PBEsol gives the band of the skeletal bend at CH bonded to two C and Ru (mixed with the bend of CH bonded to two C and Ru; skeletal bend at Ru bonded to five C and two O; the higher in wavenumber of 2 such; one mode per cell) at the reacting site before the step O-Ru(C5H5)* + HCOOH → O-Ru(O2CH)* + CpH (earlier: RuCp2 binds at O-H and loses Cp as CpH) on SiO$_2$(101) (α-cristobalite, 4.9 single silanols/nm²) (1.6 nm² cell) (remark: such values missed their lab check in r2SCAN+rVV10) a vibrational frequency in the harmonic approximation of 795 cm-1.